Simulation summary

Formula & Case & Functional & Remark & q (only stable state) [e] \\
\hline
Ge & Bi on a lattice site (Bi_Ge) & HSE06 & shallow levels aren't counted & 1 \\
ZnO & In–Mg defect pair (In_Zn–Mg_Zn) & HSE06 & shallow levels aren't counted & 1 \\
cubic In₂O₃ & Hf–Sn defect pair (Hf_In–Sn_In) & HSE06 & shallow levels aren't counted & 2 \\
GaN & B–Li defect pair (B_Ga–Liᵢ) & HSE06 & shallow levels aren't counted & 1 \\